Calculated properties

a Σ17(530) grain boundary in Cu, second form, with S for its tight atom
functional: PET-MAD (a learned potential)
GB segregation energy E$_{seg}$ per defect: -0.944 eV
grain boundary energy per unit area: 0.87 J m⁻²
excess volume per unit area: 0.750 angstrom